{"compound": "GaMg₂", "space_group": "#129", "system": "lattice parameters set to Mg₂Si values", "method": "DFT-PBEsol", "resistivity times mean free path, ρλ (along c) [10⁻¹⁶ Ω m²]": 15.82}